Calculated properties

A neutral Zn vacancy in ordered Mg0.75Zn0.25O in Cmmm (32-atom cell, chemical potentials of the pure elements) was studied in DFT (PBEsol), where its E_form equals 5.28 eV.